Calculated properties

HSE06 run on Cd4SeS2Te (Cm) finished: mass per unit volume = 5.216 g cm⁻³, mean nearest-neighbour distance = 2.601 angstrom, lattice constant a = 16.01 angstrom, b-axis lattice constant = 4.329 angstrom, unit-cell edge length c = 7.485 angstrom, ∠(a, c) of the conventional cell = 117.8 deg
r²SCAN run on pyrophanite (manganese(II) titanate) (R-3) finished: mass per unit volume = 4.662 g cm⁻³, mean nearest-neighbour distance = 1.920 angstrom, lattice constant a = 5.117 angstrom, unit-cell edge length c = 14.21 angstrom, mean Ti-site bond distance (CN = 6) = 1.986 angstrom [lab value: density 4.55 g/cm³ (hexagonal, 298 K), a = 5.14, c = 14.36 Å (E2_2 (ilmenite type))]
r²SCAN run on Mg4Te3Se (Amm2) finished: mass per unit volume = 3.506 g cm⁻³, mean nearest-neighbour distance = 2.689 angstrom, lattice constant a = 4.543 angstrom, b-axis lattice constant = 10.96 angstrom, unit-cell edge length c = 10.64 angstrom, mean Mg-site bond distance (CN = 4) = 2.744 angstrom
r²SCAN run on BSi2Bi (I-42d) finished: mass per unit volume = 5.896 g cm⁻³, mean nearest-neighbour distance = 2.215 angstrom, lattice constant a = 5.449 angstrom, unit-cell edge length c = 10.47 angstrom, mean Bi-site bond distance (CN = 4) = 2.685 angstrom
r²SCAN run on Ir4Pd2InGa5 (I4/mmm) finished: mass per unit volume = 13.66 g cm⁻³, mean nearest-neighbour distance = 2.632 angstrom, lattice constant a = 4.161 angstrom, unit-cell edge length c = 20.28 angstrom, mean bond length at the Ga site for 12-fold coordination = 2.757 angstrom, mean bond length at the In site for 12-fold coordination = 2.828 angstrom
r²SCAN run on SC16 gallium(III) arsenide (Pa-3), under uniaxial strain of +3% in the [001] direction finished: mass per unit volume = 5.593 g cm⁻³, mean nearest-neighbour distance = 2.420 angstrom, shortest As nearest-neighbour distance = 2.420 angstrom, maximum first-shell As–neighbour separation r_max = 2.547 angstrom, mean transverse strain ε_trans = -0.564 % [lab value: unstrained GaAs (zincblende, F-43m): density 5.317 g/cm³]
r²SCAN run on barium aluminum tantalate (Fm-3m) finished: mass per unit volume = 7.580 g cm⁻³, mean nearest-neighbour distance = 2.149 angstrom, lattice constant a = 7.974 angstrom, mean Ba-site bond distance (CN = 12) = 2.819 angstrom
PBEsol run on Cs2NaCdF6 (Fm-3m) finished: mass per unit volume = 4.851 g cm⁻³, mean nearest-neighbour distance = 2.359 angstrom, lattice constant a = 8.902 angstrom, mean Na-site bond distance (CN = 6) = 2.310 angstrom
HSE06 run on PbLaAgSeTe2 (Cmcm) finished: mass per unit volume = 7.233 g cm⁻³, mean nearest-neighbour distance = 2.883 angstrom, lattice constant a = 4.451 angstrom, b-axis lattice constant = 14.62 angstrom, unit-cell edge length c = 11.12 angstrom, mean Pb-site bond distance (CN = 9) = 3.489 angstrom
r²SCAN run on TaNbCu3Ag3 (P4mm) finished: mass per unit volume = 10.80 g cm⁻³, mean nearest-neighbour distance = 2.631 angstrom, lattice constant a = 4.272 angstrom, unit-cell edge length c = 6.642 angstrom, mean Ag-site bond distance (CN = 12) = 2.873 angstrom
PBEsol run on VFe3Se4 (P-43m) finished: mass per unit volume = 5.492 g cm⁻³, mean nearest-neighbour distance = 2.378 angstrom, lattice constant a = 5.446 angstrom, mean Fe-site bond distance (CN = 4) = 2.374 angstrom
HSE06 run on NaIn3P2Te2 (P-4m2) finished: mass per unit volume = 4.533 g cm⁻³, mean nearest-neighbour distance = 2.689 angstrom, lattice constant a = 4.309 angstrom, unit-cell edge length c = 13.51 angstrom, mean Te-site bond distance (CN = 4) = 2.912 angstrom
r²SCAN run on Hf3ScTi4Sb4 (I4mm) finished: mass per unit volume = 8.617 g cm⁻³, mean nearest-neighbour distance = 2.837 angstrom, lattice constant a = 5.568 angstrom, unit-cell edge length c = 15.65 angstrom, mean Sb-site bond distance (CN = 9) = 2.873 angstrom
r²SCAN run on In4GaP4Bi (Imm2) finished: mass per unit volume = 5.348 g cm⁻³, mean nearest-neighbour distance = 2.557 angstrom, lattice constant a = 4.213 angstrom, b-axis lattice constant = 4.214 angstrom, unit-cell edge length c = 30.15 angstrom, mean Bi-site bond distance (CN = 4) = 2.829 angstrom
r²SCAN run on Cd3Zn4O7 (R3m) finished: mass per unit volume = 6.216 g cm⁻³, mean nearest-neighbour distance = 2.016 angstrom, lattice constant a = 3.337 angstrom, unit-cell edge length c = 59.05 angstrom, mean O-site bond distance (CN = 4) = 2.071 angstrom
r²SCAN run on Ca2Al4Se3S5 (P1) finished: mass per unit volume = 2.975 g cm⁻³, mean nearest-neighbour distance = 2.394 angstrom, lattice constant a = 6.016 angstrom, b-axis lattice constant = 6.040 angstrom, unit-cell edge length c = 10.37 angstrom, mean bond length at the Se site for 2-fold coordination = 2.393 angstrom
r²SCAN run on KRhO2 (Fd-3m) finished: mass per unit volume = 5.840 g cm⁻³, mean nearest-neighbour distance = 2.221 angstrom, lattice constant a = 9.251 angstrom, mean K-site bond distance (CN = 6) = 2.568 angstrom
r²SCAN+rVV10 run on MnV3Se8 (P-3m1) finished: mass per unit volume = 5.636 g cm⁻³, mean nearest-neighbour distance = 2.484 angstrom, lattice constant a = 6.920 angstrom, unit-cell edge length c = 5.964 angstrom, mean bond length at the Mn site for 6-fold coordination = 2.473 angstrom, mean bond length at the V site for 6-fold coordination = 2.499 angstrom
r²SCAN run on V4Mn5Os (Cmmm) (remark: doubtful) finished: mass per unit volume = 8.015 g cm⁻³, mean nearest-neighbour distance = 2.568 angstrom, lattice constant a = 4.307 angstrom, b-axis lattice constant = 14.94 angstrom, unit-cell edge length c = 4.306 angstrom, mean bond length at the Mn site for 8-fold coordination = 2.646 angstrom
r²SCAN run on MgScAu2 (P63/mmc) finished: mass per unit volume = 10.00 g cm⁻³, mean nearest-neighbour distance = 2.768 angstrom, lattice constant a = 4.546 angstrom, unit-cell edge length c = 8.593 angstrom, minimum Au–neighbor distance d_min = 2.728 angstrom
r²SCAN run on CaLa3 (P-6m2) finished: mass per unit volume = 4.853 g cm⁻³, mean nearest-neighbour distance = 3.737 angstrom, lattice constant a = 3.790 angstrom, unit-cell edge length c = 12.56 angstrom, mean La-site bond distance (CN = 12) = 3.791 angstrom
r²SCAN run on CaHg2Zn2S5 (R3m) finished: mass per unit volume = 5.039 g cm⁻³, mean nearest-neighbour distance = 2.438 angstrom, lattice constant a = 4.051 angstrom, unit-cell edge length c = 50.94 angstrom, mean Ca-site bond distance (CN = 4) = 2.645 angstrom
r²SCAN run on body-centered cubic niobium metal, under biaxial strain of +1% in the (001) plane finished: mass per unit volume = 8.495 g cm⁻³, mean nearest-neighbour distance = 2.868 angstrom, shortest Nb nearest-neighbour distance = 2.868 angstrom, maximum first-shell Nb–neighbour separation r_max = 2.868 angstrom, lattice strain Δd/d_0 of the (001) planes = -1.105 % [lab value: unstrained Nb (Im-3m): density 8.57 g/cm³ (at STP)]
HSE06 run on ZnInGaTe2Se2 (C2) finished: mass per unit volume = 5.349 g cm⁻³, mean nearest-neighbour distance = 2.538 angstrom, lattice constant a = 8.213 angstrom, b-axis lattice constant = 11.88 angstrom, unit-cell edge length c = 5.870 angstrom, ∠(a, c) of the conventional cell = 134.0 deg
PBEsol run on RbGdIn2I6 (R3) finished: mass per unit volume = 4.486 g cm⁻³, mean nearest-neighbour distance = 3.152 angstrom, lattice constant a = 8.480 angstrom, unit-cell edge length c = 22.00 angstrom, mean Gd-site bond distance (CN = 6) = 3.039 angstrom
r²SCAN run on FrLiMgTeSe (C222_1) finished: mass per unit volume = 4.768 g cm⁻³, mean nearest-neighbour distance = 2.909 angstrom, lattice constant a = 6.437 angstrom, b-axis lattice constant = 15.56 angstrom, unit-cell edge length c = 6.410 angstrom, mean Mg-site bond distance (CN = 8) = 2.961 angstrom
r²SCAN run on Na3CdH5 (I4/mcm) finished: mass per unit volume = 2.521 g cm⁻³, mean nearest-neighbour distance = 2.073 angstrom, lattice constant a = 6.756 angstrom, unit-cell edge length c = 10.76 angstrom, average distance from the Na site to its first coordination shell = 2.644 angstrom
HSE06 run on Mg2OS (I-42d) finished: mass per unit volume = 2.457 g cm⁻³, mean nearest-neighbour distance = 2.112 angstrom, lattice constant a = 5.210 angstrom, unit-cell edge length c = 9.628 angstrom, mean bond length at the Mg site for 2-fold coordination = 2.002 angstrom
PBEsol run on Ba10SrLa (I4/mmm) finished: mass per unit volume = 4.056 g cm⁻³, mean nearest-neighbour distance = 4.101 angstrom, lattice constant a = 6.710 angstrom, unit-cell edge length c = 29.09 angstrom, mean Sr-site bond distance (CN = 8) = 4.016 angstrom
r²SCAN run on HfSn2 (I4/mcm) finished: mass per unit volume = 8.900 g cm⁻³, mean nearest-neighbour distance = 2.999 angstrom, lattice constant a = 7.197 angstrom, unit-cell edge length c = 5.993 angstrom, mean Hf-site bond distance (CN = 10) = 3.000 angstrom
r²SCAN run on Ir3Sn2Pb (R32) finished: mass per unit volume = 14.17 g cm⁻³, mean nearest-neighbour distance = 2.694 angstrom, lattice constant a = 6.989 angstrom, unit-cell edge length c = 16.98 angstrom, mean bond length at the Sn site for 6-fold coordination = 2.705 angstrom, mean bond length at the Pb site for 6-fold coordination = 2.768 angstrom
PBEsol run on ZnGe (C2/m) finished: mass per unit volume = 6.013 g cm⁻³, mean nearest-neighbour distance = 2.470 angstrom, lattice constant a = 8.023 angstrom, b-axis lattice constant = 3.814 angstrom, unit-cell edge length c = 5.362 angstrom, ∠(a, c) of the conventional cell = 111.7 deg